C7H8P4Te (P21) was studied in r2SCAN+D3(BJ), where its mean atomic volume equals 13.1 Å^3/atom.